First-principles data

The reaction [C4H9S]* + Hf(NMe2)4 → NMe2* + [C4H9S]Hf(NMe2)3 (Hf(NMe2)4 = tetrakis(dimethylamido)hafnium) at a full inhibitor layer of butanethiol (bound by BuSH + NH2* → C4H9S* + NH3; 3.4 per nm²) on Si(100)-(2×1), with one NH2 and one H on each dimer, and every NH2 on the same side of the row (1.18 nm² cell) was studied in optB88-vdW//r2SCAN+rVV10 (remark: not checked against measurements), where its transition-state energy relative to the separated reactants equals 1.23 eV, its activation barrier from the adsorbed state equals 2.15 eV, its reaction energy from the separated reactants to the adsorbed products equals -1.29 eV and its reaction energy from the separated reactants to the separated products equals 0.07 eV.